Formula	Symmetry	Functional	Result
SrAg2SnS4	#23	DFT-r2SCAN	mean Bader basin volume (Ag) 21.3 Å³; mean Bader basin volume (Sr) 20.2 Å³; mean Bader basin volume (Sn) 17.1 Å³; mean Bader basin volume (S) 28.1 Å³
US2Cl2	C2/m	r2SCAN+rVV10	net magnetic moment 0.00 μB/atom
Ba2MgZn3In4	#115	DFT-r2SCAN	mean Bader charge (Ba) 1.22 e; mean Bader charge (Mg) 1.35 e; mean Bader charge (Zn) -0.38 e; mean Bader charge (In) -0.66 e
LaGaSe2	Pm	DFT-HSE06	calculated band gap 0.95 eV